Relaxed structures from a DFT study of these cases:
- Ge on Si's site in CoSi2 (Fm-3m)
- Ge on Co's site in CoSi2 (Fm-3m)
- an added Ge atom in CoSi2 (Fm-3m)

They can include metastable forms and reference structures, such as a clean host or a free molecule. Learned potentials proposed many of the starting structures, and made any amorphous part.

A periodic cell (Co64GeSi128), relaxed in r2SCAN:
193
Lattice="0 10.632 10.632 10.632 0 10.632 10.632 10.632 0" pbc="T T T"
Co 7.974 7.974 0.003
Si 6.658 6.658 1.335
Si 9.289 9.289 1.335
Si 1.13 1.13 1.433
Si 4.186 4.186 1.433
Co 2.658 2.658 2.321
Co 2.658 0.059 2.68
Co 0.059 2.658 2.68
Co 5.257 2.658 2.68
Co 2.658 5.257 2.68
Si 6.656 3.99 3.997
Si 9.303 6.645 3.985
Si 3.99 6.656 3.997
Si 6.652 6.652 3.983
Si 6.645 9.303 3.985
Si 9.296 9.296 3.983
Si 11.958 9.292 3.997
Si 9.292 11.958 3.997
Si 4.053 1.263 4.065
Si 1.263 4.053 4.065
Si 4.053 4.053 4.065
Si 11.895 11.895 4.065
Co 2.658 2.658 5.199
Co 5.346 5.346 5.341
Co 10.63 5.318 5.315
Co 7.974 7.974 5.313
Co 5.318 10.63 5.315
Co 10.602 10.602 5.341
Si 3.986 3.986 6.633
Si 9.298 3.987 6.639
Si 9.304 6.644 6.645
Si 11.961 6.65 6.639
Si 3.987 9.298 6.639
Si 6.644 9.304 6.645
Si 6.65 11.961 6.639
Si 11.962 11.962 6.633
Si 14.618 11.962 6.633
Si 11.962 14.618 6.633
Si 6.649 1.33 6.65
Si 6.649 3.986 6.65
Si 1.33 6.649 6.65
Si 3.986 6.649 6.65
Si 6.661 6.661 6.662
Si 9.287 9.287 6.662
Si 11.962 9.299 6.65
Si 14.618 9.299 6.65
Si 9.299 11.962 6.65
Si 9.299 14.618 6.65
Co 7.972 0.002 7.975
Co 5.298 2.658 7.958
Co 10.632 2.658 7.974
Co 2.658 5.298 7.958
Co 7.972 5.314 7.975
Co 13.29 5.316 7.974
Co 0.002 7.972 7.975
Co 5.314 7.972 7.975
Co 10.634 7.976 7.975
Co 15.946 7.976 7.975
Co 2.658 10.632 7.974
Co 7.976 10.634 7.975
Co 13.29 10.65 7.958
Co 5.316 13.29 7.974
Co 10.65 13.29 7.958
Co 7.976 15.946 7.975
Si 11.838 4.11 9.196
Si 4.11 11.838 9.196
Si 9.267 1.332 9.3
Si 6.632 3.982 9.297
Si 9.267 3.984 9.3
Si 3.982 6.632 9.297
Si 6.642 6.642 9.306
Si 9.286 6.661 9.293
Si 11.964 6.681 9.3
Si 14.616 6.681 9.3
Si 1.332 9.267 9.3
Si 3.984 9.267 9.3
Si 6.661 9.286 9.293
Si 9.306 9.306 9.306
Si 11.966 9.316 9.297
Si 14.614 9.316 9.297
Si 17.274 9.306 9.306
Si 6.681 11.964 9.3
Si 9.316 11.966 9.297
Si 11.962 11.962 9.304
Si 14.618 11.962 9.304
Si 17.264 11.966 9.297
Si 6.681 14.616 9.3
Si 9.316 14.614 9.297
Si 11.962 14.618 9.304
Si 14.618 14.618 9.304
Si 9.306 17.274 9.306
Si 11.966 17.264 9.297
Co 5.314 5.314 10.628
Co 10.612 5.336 10.619
Co 7.974 7.974 10.635
Co 13.29 7.983 10.639
Co 5.336 10.612 10.619
Co 10.634 10.634 10.628
Co 15.946 10.634 10.628
Co 7.983 13.29 10.639
Co 13.29 13.29 10.629
Co 18.597 13.29 10.639
Co 10.634 15.946 10.628
Co 13.29 18.597 10.639
Si 9.261 3.983 11.964
Si 6.642 6.642 11.964
Si 9.289 6.658 11.967
Si 11.965 6.687 11.964
Si 14.615 6.687 11.964
Si 3.983 9.261 11.964
Si 6.658 9.289 11.967
Si 9.306 9.306 11.964
Si 11.958 9.321 11.962
Si 14.622 9.321 11.962
Si 17.274 9.306 11.964
Si 6.687 11.965 11.964
Si 9.321 11.958 11.962
Si 11.962 11.962 11.958
Si 14.618 11.962 11.958
Si 17.259 11.958 11.962
Si 19.893 11.965 11.964
Si 6.687 14.615 11.964
Si 9.321 14.622 11.962
Si 11.962 14.618 11.958
Si 14.618 14.618 11.958
Si 17.259 14.622 11.962
Si 9.306 17.274 11.964
Si 11.958 17.259 11.962
Si 14.622 17.259 11.962
Si 11.965 19.893 11.964
Si 11.762 4.186 12.065
Si 4.186 11.762 12.065
Co 10.64 7.976 13.292
Co 15.94 7.976 13.292
Co 7.976 10.64 13.292
Co 13.29 10.636 13.29
Co 18.604 10.64 13.292
Co 10.636 13.29 13.29
Co 15.944 13.29 13.29
Co 7.976 15.94 13.292
Co 13.29 15.944 13.29
Co 18.604 15.94 13.292
Co 10.64 18.604 13.292
Co 15.94 18.604 13.292
Si 9.296 6.652 14.615
Si 11.958 6.656 14.629
Si 6.652 9.296 14.615
Si 9.303 9.303 14.616
Si 11.963 9.311 14.619
Si 14.617 9.311 14.619
Si 6.656 11.958 14.629
Si 9.311 11.963 14.619
Si 11.958 11.958 14.615
Si 14.622 11.958 14.615
Si 17.269 11.963 14.619
Si 9.311 14.617 14.619
Si 11.958 14.622 14.615
Si 14.622 14.622 14.615
Si 17.269 14.617 14.619
Si 19.924 14.622 14.629
Si 11.963 17.269 14.619
Si 14.617 17.269 14.619
Si 17.277 17.277 14.616
Si 14.622 19.924 14.629
Co 7.974 7.974 15.945
Co 13.29 7.972 15.944
Co 10.63 10.63 15.947
Co 7.972 13.29 15.944
Co 13.29 13.29 15.942
Co 18.608 13.29 15.944
Co 15.95 15.95 15.947
Co 13.29 18.608 15.944
Co 21.234 15.978 15.973
Co 15.978 21.234 15.973
Si 11.96 11.96 17.245
Si 14.62 11.96 17.245
Si 11.96 14.62 17.245
Si 14.62 14.62 17.245
Si 9.304 9.304 17.277
Si 11.961 9.298 17.271
Si 9.298 11.961 17.271
Si 17.282 14.619 17.271
Si 14.619 17.282 17.271
Si 17.276 17.276 17.277
Si 19.919 17.292 17.293
Si 17.292 19.919 17.293
Si 11.838 11.838 19.828
Si 14.742 14.742 19.828
Si 17.293 17.293 19.925
Si 19.918 19.918 19.925
Ge 13.29 13.29 21.199
Co 15.968 15.968 21.251
Co 21.244 21.244 21.251

A periodic cell (Co64GeSi128), relaxed in r2SCAN:
193
Lattice="0 10.632 10.632 10.632 0 10.632 10.632 10.632 0" pbc="T T T"
Co 7.977 7.976 -0.001
Si 1.336 1.33 1.328
Si 3.991 3.989 1.323
Si 6.646 6.649 1.313
Si 9.304 9.303 1.325
Co 0.006 2.661 2.659
Co 5.318 2.666 2.66
Co 2.67 5.317 2.663
Co 7.967 5.315 2.653
Co 5.315 7.967 2.657
Si 6.639 6.639 3.946
Si 9.315 6.644 3.931
Si 3.993 1.327 3.983
Si 1.326 3.992 3.984
Si 3.983 3.985 3.984
Si 6.643 3.992 3.951
Si 3.982 6.648 3.985
Si 6.64 9.321 3.968
Si 9.32 9.322 3.968
Si 11.969 9.306 3.984
Si 9.304 11.965 3.987
Si 11.956 11.951 3.972
Co 5.319 0.004 5.322
Co 0.002 5.317 5.318
Co 7.974 8.011 5.278
Co 5.315 10.633 5.322
Co 10.641 10.638 5.313
Co 7.977 13.291 5.314
Co 13.27 13.27 5.294
Co 5.293 5.314 5.383
Si 6.568 3.794 6.449
Si 6.538 6.851 6.439
Si 6.643 1.297 6.649
Si 9.395 3.88 6.554
Si 3.897 3.954 6.611
Si 12.02 6.648 6.642
Si 1.312 6.656 6.634
Si 3.893 6.68 6.61
Ge 9.369 6.714 6.576
Si 3.982 9.305 6.642
Si 11.976 9.313 6.643
Si 14.624 9.301 6.645
Si 9.315 9.359 6.646
Si 6.646 11.977 6.641
Si 9.305 11.97 6.645
Si 11.96 11.961 6.648
Si 14.617 11.963 6.641
Si 9.298 14.621 6.644
Si 11.945 14.611 6.634
Si 6.639 9.344 6.651
Co 5.294 2.728 7.973
Co 2.655 5.318 7.972
Co 5.839 5.317 7.973
Si 8.033 5.279 8.011
Co 5.293 7.907 7.975
Co 0.002 7.972 7.973
Co 10.661 7.996 7.996
Co 2.67 10.627 7.973
Co 7.967 10.637 7.975
Co 13.304 10.642 7.973
Co 18.601 10.631 7.972
Co 5.32 13.293 7.973
Co 10.633 13.295 7.973
Si 9.314 1.299 9.3
Si 11.997 3.985 9.305
Si 11.998 6.647 9.308
Si 14.627 6.65 9.306
Si 3.897 6.679 9.336
Si 1.326 9.306 9.298
Si 3.983 9.305 9.305
Si 6.643 9.339 9.298
Si 9.314 9.338 9.304
Si 11.98 9.317 9.309
Si 14.623 9.3 9.301
Si 17.279 9.29 9.303
Si 17.276 11.926 9.296
Si 3.991 11.966 9.301
Si 6.646 11.977 9.305
Si 9.306 11.968 9.302
Si 11.959 11.961 9.298
Si 14.616 11.962 9.304
Si 6.65 14.62 9.302
Si 9.298 14.62 9.302
Si 11.945 14.611 9.311
Si 14.528 14.587 9.335
Si 9.298 17.278 9.301
Si 11.945 17.288 9.311
Si 9.399 3.889 9.401
Si 9.395 6.736 9.41
Si 6.557 3.785 9.505
Si 6.568 6.841 9.496
Co 5.294 5.317 10.562
Co 10.644 5.314 10.635
Co 13.3 7.978 10.637
Co 0.006 10.631 10.629
Co 5.318 10.63 10.624
Co 10.638 10.639 10.632
Co 15.95 10.636 10.623
Co 2.666 13.287 10.635
Co 7.977 13.291 10.631
Co 5.32 15.949 10.629
Co 10.633 15.949 10.627
Co 7.998 7.995 10.65
Co 13.271 13.271 10.651
Co 18.63 13.269 10.653
Co 13.27 18.628 10.651
Si 6.646 14.617 11.945
Si 9.314 3.99 11.991
Si 11.975 3.986 11.967
Si 6.643 6.64 11.993
Si 9.315 6.643 11.992
Si 11.974 6.647 11.967
Si 14.623 6.643 11.955
Si 3.993 9.307 11.963
Si 6.647 9.316 11.971
Si 9.32 9.32 11.976
Si 11.968 9.305 11.961
Si 14.628 9.306 11.96
Si 17.275 9.303 11.958
Si 19.954 11.946 11.976
Si 3.997 11.962 11.96
Si 6.643 11.963 11.959
Si 9.303 11.965 11.957
Si 11.956 11.95 11.972
Si 14.625 11.959 11.963
Si 17.278 11.951 11.971
Si 9.306 14.62 11.954
Si 11.959 14.624 11.961
Si 14.616 14.618 11.96
Si 17.276 14.626 11.996
Si 9.305 17.277 11.952
Si 11.96 17.274 11.961
Si 14.617 17.281 11.959
Si 11.956 19.95 11.971
Co 5.319 7.968 13.285
Co 10.638 7.974 13.292
Co 2.668 10.634 13.288
Co 7.975 10.633 13.289
Co 13.299 10.633 13.289
Co 18.607 10.635 13.287
Co 10.638 13.29 13.283
Co 15.95 13.299 13.286
Co 13.304 15.949 13.28
Co 18.601 15.95 13.291
Co 10.641 18.609 13.284
Si 9.305 6.645 14.623
Si 11.958 6.642 14.615
Si 6.644 9.303 14.619
Si 9.305 9.302 14.62
Si 11.954 9.317 14.605
Si 14.624 9.307 14.615
Si 9.32 11.946 14.602
Si 6.647 11.951 14.606
Si 11.968 11.961 14.617
Si 14.628 11.962 14.616
Si 17.275 11.964 14.619
Si 9.314 14.618 14.584
Si 11.98 14.613 14.605
Si 14.623 14.621 14.622
Si 17.279 14.618 14.632
Si 19.937 14.621 14.623
Si 11.976 17.279 14.609
Si 14.624 17.277 14.621
Si 17.279 17.28 14.631
Si 14.63 19.938 14.616
Co 7.977 7.976 15.946
Co 13.269 7.996 15.926
Co 10.638 10.63 15.948
Co 7.998 13.272 15.927
Co 13.3 13.285 15.944
Co 10.661 15.926 15.926
Co 15.952 15.949 15.948
Co 13.299 18.613 15.941
Si 9.305 9.298 17.276
Si 11.958 9.307 17.279
Si 9.315 11.93 17.279
Si 11.974 11.955 17.275
Si 14.623 11.967 17.278
Si 11.998 14.613 17.275
Si 14.627 14.616 17.272
Si 17.281 14.62 17.275
Si 14.629 17.281 17.273
Si 17.282 17.278 17.275
Si 19.93 17.278 17.276
Si 17.279 19.923 17.273
Co 10.644 13.287 18.608
Co 13.303 15.947 18.607
Co 18.605 15.949 18.605
Co 15.952 18.606 18.604
Si 11.975 11.955 19.936
Si 14.627 14.616 19.938
Si 17.281 17.278 19.934
Si 19.937 19.931 19.933
